crystal  symmetry  system  theory  remark  result
interstitial H near the interface of amorphous Al2O3 on amorphous Si3N4  -  3.8 Å into the amorphous Si3N4 from interface 2, bonded to 1 N at charge +1, bonded to 1 Si at charge -1  TASK  one site in one model; shallow levels aren't counted; its depth differs with its charge  most stable defect charge state with the Fermi energy at the amorphous Si3N4 valence-band edge 1 e; thermodynamically stable charge state for EF at the a-Si3N4 CBM -1 e
amorphous Ga-Zn oxide (Ga:Zn = 1:2)  -  O atom (neighbours Ga at 1.86 Å (which has 4 O), Ga at 1.90 Å (5 O), Zn at 1.96 Å (4 O); 3.1 Å from the defect) at an O vacancy holding two H (charge 0; as two H on metals; the missing O was bonded to 4 Zn; nearest metals Zn at 1.6 Å, Zn at 1.8 Å, Zn at 2.3 Å, Zn at 2.6 Å and Zn at 3.4 Å)  LAK ΔSCF on r²SCAN geometries  not checked against measurements; a learned potential made the glass  oxygen 1s core-level binding energy minus its mean value in the film without defects -0.49 eV
reaction SiH3CH3* → SiH2CH3* + H* on Si-terminated CoSi2(111) precovered with 2.7 Me-amd per nm²  -  1.49 nm² cell, Me-amd: N,N'-dimethylacetamidinate  harmonic transition-state theory on optB88-vdW//rev-vdW-DF2  the same calculation in rev-vdW-DF2 missed its lab check on clean surfaces' barriers; the layer has a lower arrangement that the search missed; counts from the reactant's rearranged layer; the top may be too high, as its layer is in a higher form than the reactant's  decadic logarithm of the reactive sticking coefficient at 300 °C in the absence of blocking by the layer -8.7
gas-phase abstraction from Hf(CH3O)4 by atomic oxygen to form Hf(CH3O)3(HCHO) and OH  -  -  PW6B95-D3(BJ)//ωB97X-D3(BJ)  the same calculation in ωB97M-V missed its lab check on activation energies  activation enthalpy ΔH‡ at 298 K for the triplet pathway from isolated reactants -27.3 kJ/mol
Al0.25Ga0.75N with Si3N4 films on its polar faces  -  N vacancy (charge -1; 5.3 Å into the amorphous Si3N4 from the interface at the N face (000-1) of Al0.25Ga0.75N; nearest its centre are Si at 1.3 Å, Si at 1.8 Å and Si at 1.9 Å) in a stack  PBEsol on HSE06 geometries  atoms' shifts narrowly missed their lab check; one small model of the interface  initial-state N 1s BE shift due to the defect for the atom with the higher of 2 distinct values 2.7 Å from its center -0.21 eV; initial-state N 1s core-electron binding energy shift (ΔCEBE) induced by the defect on one atom lying 2.8 Å from its centre, the lower in value of 2 classes at that radius -0.63 eV; initial-state N 1s BE shift due to the defect for the atom with the higher of 2 distinct values 2.8 Å from its center -0.19 eV; initial-state Si 2p core-electron binding energy shift (ΔCEBE) induced by the defect on one atom lying 2.9 Å from its centre, the lower in value of 2 classes at that radius -0.70 eV; initial-state Si 2p BE shift due to the defect for the atom with the higher of 2 distinct values 2.9 Å from its center -0.51 eV; initial-state N 1s binding energy shift due to the defect, for a single atom 2.9 Å from the defect centre -0.94 eV
uncovered (111) face of copper  -  C atom (bonded to 3 H and N; one of 2 alike) of intact adsorbed SiH3(NMe2), 1.14 nm⁻² coverage  r²SCAN on r²SCAN+rVV10 geometries  -  initial-state Bader charge of C (no core hole) 0.31 e; Q_Bader of C (final state, incl. core-hole charge) -0.79 e; adsorbate Bader electron gain in the core-hole state (overstates charge transfer) 0.52
hydroxylated wurtzite ZnO(0001), with 5.6 bridging OH per nm²  -  reaction OH* + NH3 → NH2* + H2O (surface group's replacement), 1.08 nm² cell  rev-vdW-DF2//r²SCAN+rVV10  not checked against measurements; the polar slab has an unscreened field; the product isn't quite the equation's  reaction energy from separated reactants to separated products 0.35 eV; E_rxn with the gaseous product still adsorbed, relative to the separated reactants -0.68 eV; energy of desorption of the gaseous product 1.03 eV
amorphous ternary oxide containing gallium and zinc in a mole ratio of 2 to 1  -  O atom (bonded to 2 Ga and 1 Zn; 3.06 Å from the defect) at an O vacancy holding one H (charge +1; as H on metal; the missing O was bonded to 2 Ga and 1 Zn; nearest metals Zn at 1.7 Å, Ga at 1.8 Å, Ga at 3.1 Å, Ga at 3.3 Å and Ga at 3.3 Å)  DFT (r2SCAN)  not checked against measurements; a learned potential made the glass; without the cell's charged background, about 0.2 eV higher per unit of positive charge; with the core hole its sign may differ  ΔEB(O 1s, initial state) with respect to the pristine-film O average -0.11 eV; initial-state chemical shift of the O 1s XPS binding energy from the same atom's defect-free value -0.15 eV
Ir(EtCp) adsorbed on Ir(100)  -  -  r²SCAN+rVV10//rev-vdW-DF2  the same calculation in rev-vdW-DF2 missed its lab check  formation energy w.r.t. Ir(s) + CH4(g) + H2(g) 5.30 eV
Si–Si hydrolysis of SiHF2-SiH3 (silicon cluster model, aqueous, H3PO4-assisted)  -  associative attack at 1 molar etchant, with 3 more water molecules included explicitly  ωB97M-V/SMD//B3LYP-D4  this method missed its lab check  in vacuo electronic energy contribution to the free energy of activation at 25 °C 82.1 kJ/mol; implicit-solvent correction to the activation free energy at 25 °C -40.6 kJ/mol; contribution of the zero-point energy change to the free energy of activation at 25 °C 3.7 kJ/mol; thermal enthalpy contribution to ΔG‡ at 25 °C -2.3 kJ/mol; entropy correction (-TΔS) to the Gibbs activation energy at 25 °C 58.0 kJ/mol
uncovered (110) face of tantalum  -  F atom (bonded to 2 Ta of the surface) of reacted NF3 (split into N (on Ta) and 3 × F (on Ta)), 0.81 nm⁻² coverage  RPBE ΔSCF on r²SCAN+rVV10 geometries  not checked against measurements; other products may be lower  F 1s binding energy shift relative to F bonded to N in gas-phase NF3 (work function of the adsorbate-free surface added) -5.21 eV
gaseous SeOF2  -  name: difluorooxoselenium  G0W0@ωB97X-D3(BJ)//ωB97X-D3(BJ)  -  negative of the energy of occupied level 1 relative to vacuum, counted from the highest, degenerate levels grouped 12.4 eV; negative of the energy of occupied level 2 relative to vacuum, counted from the highest, degenerate levels grouped 13.1 eV; negative of the energy of occupied level 3 relative to vacuum, counted from the highest, degenerate levels grouped 14.1 eV; negative of the energy of occupied level 4 relative to vacuum, counted from the highest, degenerate levels grouped 15.6 eV; negative of the energy of occupied level 5 relative to vacuum, counted from the highest, degenerate levels grouped 16.2 eV; negative of the energy of occupied level 6 relative to vacuum, counted from the highest, degenerate levels grouped 17.3 eV
wurtzite aluminum nitride  -  substitutional boron impurity at the aluminum site next to a substitutional beryllium impurity at the aluminum site, defect charge 0, C1 point symmetry  HSE06 at r²SCAN's lattice  -  interatomic distance d_B–N from the defect B, averaged over 3 adjacent N atoms 1.634 Å; interatomic distance d_Be–N from the defect Be, averaged over 3 adjacent N atoms 1.703 Å
Cl_Co at the Si-terminated CoSi2(111)/Si-terminated 3C-SiC(111) coincidence interface  -  interfacial solute density of one atom per 1.10 nm², 9:13 surface cells in coincidence at 13.9°, SiC side strained by 1.5% and 1.5%  RPBE  not checked against measurements; an idealized interface, with no sites tried inside the SiC; a lower, rearranged form isn't counted  min E_seg vs. substitutional solute in bulk CoSi2 (E_seg < 0: segregation favored) -0.75 eV
W2C  P-31m  Be on C's site, the lowest of the inequivalent sites  DFT (r2SCAN)  -  partial charge on beryllium from Bader analysis 1.09 e; μ(Be) 0 μ_B; Ω_rel 3.3 Å³; minimum Be-W distance 2.18 Å
Ni3Si  Pm-3m  Pt migration by the interstitial mechanism  DFT (r2SCAN)  not checked against measurements  migration barrier in all three dimensions 1.53 eV; solution energy at the highest saddle point, relative to bulk Pt 5.21 eV
gas-phase ion-pair formation e⁻ + Ge(NH2)(dmamp) → Ge(NH2)⁻ + dmamp⁺ (rearranged) + e⁻  -  dmamp: 1-dimethylamino-2-methyl-2-propoxo  B2GP-PLYP-D3(BJ)//ωB97X-D3(BJ)  not checked against measurements  thermochemical threshold Eth(0 K) 8.69 eV
Ge–O bond breaking by HF(aq) in the oxide of SiGe modeled as a Ge(OH)3-OSiH3 cluster  -  1 extra explicit H2O, 1 M etchant, associative mechanism  DLPNO-CCSD(T)/CBS//B3LYP-D4 plus ωB97M-V/SMD solvation  this method missed its lab check  overall free-energy barrier ΔG‡ (25 °C, largest climb from the reactants or any earlier minimum) 60.1 kJ/mol; log10 of the Eyring rate constant per bond (s⁻¹) at 25 °C and 1 M etchant 2.3
a-Na2Si2O5  -  reaction Na-O + HF → Na-F + H-O of one molecule with one Na-O bond, attack at Na in 5-fold O coordination, breaking a typical 2.23 Å bond to O, which has 1 Si and 3 Na nearest neighbors and bond angles of 97°, 97° and 134° with that bond  r²SCAN+rVV10  a learned potential made the glass; other bonds change too; the molecule falls apart with no barrier; the attacked bond doesn't fully break  ZPE correction to ΔE_rxn (relative to the separated gas molecule and glass) 0.06 eV
INT2 for Ga–P cleavage by HF in the GaP cluster model Ga(OH)2(H2O)-PH2 in aqueous solution  -  1 further explicit water, etchant at 1 mol/L, a path on which the metal first binds the new group; at this point: with the bond whole and a new group other than water on the metal  ωB97M-V/SMD//B3LYP-D4  -  Ga(central)–P(leaving) Wiberg index 0.48; IAO charge on the leaving P 0.25 e; new-bond Ga–F Wiberg index 0.52
fluorinated monoclinic HfO2(001), with 7.6 bridging F per nm²  -  C atom (bonded to 2 C and N) of intact adsorbed aniline, coverage 0.95 per nm²  r²SCAN ΔSCF on r²SCAN+rVV10 geometries  not checked against measurements; one of several forms of this termination; the surface is metastable, as it has a lower form  ΔBE(C 1s) vs. C bonded to N and 2 C in C6H5NH2(g) 0.04 eV; initial-state part of the C 1s shift (relative to C bonded to N and 2 C in gaseous aniline) 1.12 eV; final-state (screening) part of the C 1s shift (relative to C bonded to N and 2 C in gaseous aniline) -1.08 eV
single H atom on free-standing graphene with a 5-7-7-5 (Stone-Wales) defect  -  -  transition-state theory on r²SCAN+rVV10  not checked against measurements; bonds of the sheet break open; the atom probably desorbs more easily than it passes; rough, by a factor of ten or more; no tunnelling  log₁₀ of the rate in s⁻¹ of crossing the membrane's permeation barrier from the landing site (T = 25 °C) -36.1; log10 of the prefactor for crossing the barrier through the sheet in s⁻¹, from where it lands, 25 °C 13.0; log₁₀ of the rate in s⁻¹ of crossing the membrane's permeation barrier from the landing site (T = 400 °C) -8.5; log10 of the prefactor for crossing the barrier through the sheet in s⁻¹, from where it lands, 400 °C 13.2
the reaction Al(CH3)Cl* → AlCl* + CH3* on Al-terminated NiAl(100)  -  -  r²SCAN+rVV10//rev-vdW-DF2  the same calculation in rev-vdW-DF2 missed its lab check  forward barrier Ea,fwd, referenced to the adsorbed reactant 0.46 eV
gas-phase reaction BBr2Cl + HCl → BBrCl2 + HBr  -  -  transition-state theory with Eckart tunneling on ωB97M-V//ωB97X-D3(BJ)  this method missed its lab check on rates  log₁₀ of the rate coefficient in cm³ molecule⁻¹ s⁻¹ at 100 °C in the high-pressure limit -25.1; log₁₀ of the rate coefficient in cm³ molecule⁻¹ s⁻¹ at 200 °C in the high-pressure limit -22.5; log₁₀ of the rate coefficient in cm³ molecule⁻¹ s⁻¹ at 300 °C in the high-pressure limit -20.8; log₁₀ of the rate coefficient in cm³ molecule⁻¹ s⁻¹ at 400 °C in the high-pressure limit -19.6